Calculated properties

compound	case	theory	remark	result
aqueous cleavage of the Si-O bond of Si(OH)3-OC(O)CH3 (a cluster model of deposited SiO2) by acid hydrolysis with H3O⁺	3 further explicit waters, etchant at 1 mol/L, associative path	LC-ωPBE-D3(BJ)/SMD//B3LYP-D4	this method missed its lab check; probably too high, as the hydronium must stay beside the bond	ΔG‡(25 °C, largest rise from reactants or any earlier minimum) 65.6 kJ mol⁻¹; lg(k/s⁻¹) per bond from Eyring theory at 25 °C and c(etchant) = 1 mol/L 1.3
aqueous Si(SiH3)3–F + H3O⁺ acid hydrolysis reaction (Si–F cleavage, cluster model of Si following a halogen etch)	2 further explicit waters, etchant at 1 mol/L, direct path with no adduct	PBE0-D3(BJ)/SMD//B3LYP-D4	this method missed its lab check; probably too high, as the hydronium must stay beside the bond	ΔG‡(25 °C, largest rise from reactants or any earlier minimum) 81.1 kJ mol⁻¹; lg(k/s⁻¹) per bond from Eyring theory at 25 °C and c(etchant) = 1 mol/L -1.4
the aqueous cleavage of the Si-F bond of Si(SiH3)3-F (a cluster model of silicon after a halogen's etch) by water	1 further explicit water, in pure water, an alternative to the lowest path found, associative path	DLPNO-CCSD(T)/CBS//B3LYP-D4 plus ωB97M-V/SMD solvation	this method missed its lab check	ΔG‡(25 °C, largest rise from reactants or any earlier minimum) 126.8 kJ mol⁻¹
water attack on cluster-modeled TiO2 (Ti(OH)3-OTi(OH)3) with Ti-O bond rupture in aqueous solution	6 further explicit waters, in pure water, hydrolysis	ωB97M-V/C-PCM//B3LYP-D4	this method missed its lab check; the metal has fewer neighbors than in many solids, so may react far more easily than its film; the metal may hold too few waters; ωB97M-V's barriers on metals are below measured ones; forms with a further bridge, which can be much lower, were left out	ΔG‡(25 °C, largest rise from reactants or any earlier minimum) 43.2 kJ mol⁻¹; log10 of the Eyring rate constant per bond (s⁻¹) in pure water at 25 °C 5.2
hydrolysis of the Si-Si bond in Si(SiH3)(OH)2-SiH3 (a cluster model of silicon) in aqueous solution	1 further explicit water, in pure water, an alternative to the lowest path found, direct path with no adduct	ωB97M-V/C-PCM//B3LYP-D4	this method missed its lab check	ΔG‡(25 °C, largest rise from reactants or any earlier minimum) 121.8 kJ mol⁻¹
aqueous-phase Si–C bond cleavage by H2O in a SiF3-CH3 cluster model of low-k organosilicate glass	1 further explicit water, in pure water, associative path	DLPNO-CCSD(T)/CBS//B3LYP-D4 plus ωB97M-V/SMD solvation	this method missed its lab check	ΔG‡(25 °C, largest rise from reactants or any earlier minimum) 178.6 kJ mol⁻¹; log10 of the Eyring rate constant per bond (s⁻¹) in pure water at 25 °C -18.5
breaking of the Al-O bond in a cluster model of Al2O3, Al(OH)F(H2O)-OAl(OH)2(H2O), by aqueous H2O2 along a pathway that preserves the latter's O-O bond	3 further explicit waters, etchant at 1 mol/L, a path on which the metal first binds the new group	ωB97M-V/SMD//B3LYP-D4	this method missed its lab check; the metal has fewer neighbors than in many solids, so may react far more easily than its film; the metal may hold too few waters; ωB97M-V's barriers on metals are below measured ones; forms with a further bridge, which can be much lower, were left out	ΔG‡(25 °C, largest rise from reactants or any earlier minimum) 50.7 kJ mol⁻¹; lg(k/s⁻¹) per bond from Eyring theory at 25 °C and c(etchant) = 1 mol/L 3.9
the aqueous cleavage of the Si-H bond of SiH2(SiH3)-H (a cluster model of silicon) by acid hydrolysis with H3O⁺	3 further explicit waters, etchant at 1 mol/L, direct path with no adduct	ωB97M-V/SMD//B3LYP-D4	this method missed its lab check; probably too high, as the hydronium must stay beside the bond	ΔG‡(25 °C, largest rise from reactants or any earlier minimum) 134.0 kJ mol⁻¹; lg(k/s⁻¹) per bond from Eyring theory at 25 °C and c(etchant) = 1 mol/L -10.7; decimal logarithm of the second-order Eyring rate coefficient per bond in dm³ mol⁻¹ s⁻¹ at 25 °C and infinite dilution -10.7
Si–N bond cleavage in Si(CH3)(NH2)2-NHSiH3 (a cluster model of SiCN) by H2PO4⁻ in aqueous solution	3 further explicit waters, etchant at 1 mol/L, associative path	PBE0-D3(BJ)/SMD//B3LYP-D4	this method missed its lab check; probably overstates the barrier, as another protonated group would leave first; ωB97M-V's Si-N barriers are far below those from measured etch rates	free energy of activation ΔG_act (25 °C, max. rise from reactants or any prior minimum, even off-path) 38.5 kJ mol⁻¹; lg(k/s⁻¹) per bond from Eyring theory at 25 °C and c(etchant) = 1 mol/L 6.1
Ge-Ge bond oxidation of GeH(GeH3)2-GeH3 (germanium cluster model) by peracetic acid with HF in aqueous solution	3 further explicit waters, etchant at 1 mol/L, its parts already together, one-step oxidation	ωB97M-V/C-PCM//B3LYP-D4	this method missed its lab check; B3LYP-D4 and ωB97M-V disagree, so the saddle may be misplaced; probably too high, as this functional overestimates saddles with a long O-O bond; ωB97M-V's barriers for Ge and SiGe are far above those from measured etch rates	ΔG‡(25 °C, largest rise from reactants or any earlier minimum) 159.6 kJ mol⁻¹; log10 k (Eyring, per bond, k in s⁻¹, 25 °C, 1 M preassociated etchant) -15.2
Hf–O bond cleavage of the Hf(OH)3–OZr(OH)3 cluster (a doped/mixed HfO2 model) by H2O2 in water, O–O bond retained	3 further explicit waters, etchant at 1 mol/L, an alternative to the lowest path found, a path on which the metal first binds the new group	r2SCAN-D4/SMD//B3LYP-D4	this method missed its lab check; the metal has fewer neighbors than in many solids, so may react far more easily than its film; the metal may hold too few waters; ωB97M-V's barriers on metals are below measured ones; forms with a further bridge, which can be much lower, were left out	ΔG‡(25 °C, largest rise from reactants or any earlier minimum) 54.7 kJ mol⁻¹
Ga–As bond cleavage in Ga(OH)2(H2O)-AsH2 (a cluster model of GaAs) by HF in aqueous solution	4 further explicit waters, etchant at 1 mol/L, a path on which the metal first binds the new group	PBE0-D3(BJ)/SMD//B3LYP-D4	this method missed its lab check; the metal has fewer neighbors than in many solids, so may react far more easily than its film; the metal may hold too few waters; ωB97M-V's barriers on metals are below measured ones	ΔG‡(25 °C, largest rise from reactants or any earlier minimum) 70.6 kJ mol⁻¹; lg(k/s⁻¹) per bond from Eyring theory at 25 °C and c(etchant) = 1 mol/L 0.4
Ge-Si oxidation in Ge(SiH3)2(OH)-SiH3 (cluster model for SiGe) by peroxyethanoic acid with added HF, aqueous	3 further explicit waters, etchant at 1 mol/L, its parts already together, one-step oxidation	PBE0-D3(BJ)/SMD//B3LYP-D4	this method missed its lab check; ωB97M-V's barriers for Ge and SiGe are far above those from measured etch rates	free energy of activation ΔG_act (25 °C, max. rise from reactants or any prior minimum, even off-path) 63.8 kJ mol⁻¹; log10 k (Eyring, per bond, k in s⁻¹, 25 °C, 1 M preassociated etchant) 1.6
the aqueous cleavage of the Si-O bond of Si(OSiH3)2(OH)-OH (a cluster model of SiO2) by HF with HCl	3 further explicit waters, etchant at 1 mol/L, its parts already together, associative path	r2SCAN-D4/SMD//B3LYP-D4	this method missed its lab check	ΔG‡(25 °C, largest rise from reactants or any earlier minimum) 56.1 kJ mol⁻¹; log10 k (Eyring, per bond, k in s⁻¹, 25 °C, 1 M preassociated etchant) 3.0
the aqueous cleavage of the Ge-Ge bond of Ge(OH)-Ge at a corner of a ten-atom cage cut from germanium and capped with H, as on a (111) face (a cluster model of germanium) by HF2⁻	3 further explicit waters, etchant at 1 mol/L, associative path	ωB97M-V/SMD//B3LYP-D4	this method missed its lab check; ωB97M-V's barriers for Ge and SiGe are far above those from measured etch rates	ΔG‡(25 °C, largest rise from reactants or any earlier minimum) 130.5 kJ mol⁻¹; lg(k/s⁻¹) per bond from Eyring theory at 25 °C and c(etchant) = 1 mol/L -10.1; decimal logarithm of the second-order Eyring rate coefficient per bond in dm³ mol⁻¹ s⁻¹ at 25 °C and infinite dilution -10.1
the aqueous oxidation of the Ge-Si bond of Ge(SiH3)2(OH)-SiH3 (a cluster model of SiGe) by H2SO5	3 further explicit waters, etchant at 1 mol/L, its parts already together, one-step oxidation	PBE0-D3(BJ)/SMD//B3LYP-D4	this method missed its lab check; ωB97M-V's barriers for Ge and SiGe are far above those from measured etch rates	ΔG‡(25 °C, largest rise from reactants or any earlier minimum) 67.5 kJ mol⁻¹; log10 k (Eyring, per bond, k in s⁻¹, 25 °C, 1 M preassociated etchant) 1.0